compound & symmetry & functional & result \\
\hline
Ta4Nb3WSi16(101) surface & P222 & r²SCAN & surface formation energy 1.8 J/m^2 \\
Hf2Si3As & Amm2 & r²SCAN & cell volume per atom 17 A^3/atom \\
Mn5Si3-type Y5Si3 & - & r²SCAN & formation enthalpy -0.8 eV/atom \\
CaCoGe & P4/nmm & r²SCAN & net spin moment 0.0 μB per atom \\